First-principles data

Task: estimate the r2SCAN result for NiAgIn in Cmcm, No. 63.
Answer: E$_{form}$ -0.04 eV/atom

Q: What does r2SCAN give for Y$_{3}$Pd$_{12}$Ag in P4/mmm, No. 123?
A: The E$_{form}$ is -0.66 eV/atom.

Task: estimate the r2SCAN+rVV10 result for BaAg$_{2}$ZrBr$_{8}$ in P-1, No. 2.
Answer: E$_{form}$ -1.39 eV/atom

Q: What does r2SCAN+U give for Rb$_{2}$SrMnF$_{6}$ in Fm-3m, No. 225?
A: The E$_{form}$ is -3.34 eV/atom.

Task: estimate the r2SCAN+rVV10 result for Na$_{2}$TlHoI$_{6}$ in R3, No. 146.
Answer: E$_{form}$ -1.35 eV/atom

Q: What does r2SCAN give for Sr$_{2}$IrGa$_{3}$ in P6$_{3}$/mmc, No. 194?
A: The E$_{form}$ is -0.57 eV/atom.

Q: What does r2SCAN give for Hf3Si in Pm-3n?
A: The E$_{form}$ is -0.24 eV/atom.

Task: estimate the r2SCAN result for La$_{3}$Ag$_{2}$N in Cmmm, No. 65.
Answer: E$_{form}$ -0.67 eV/atom